| compound | symmetry | method | enthalpy of formation [eV/atom] |
|---|---|---|---|
| C$_{14}$H$_{14}$NiO$_{16}$ | P$\bar{1}$, triclinic | rVV10 | -0.8 |
| KSbTe$_2$ | R3m, rhombohedral | r2SCAN meta-GGA | -0.6 |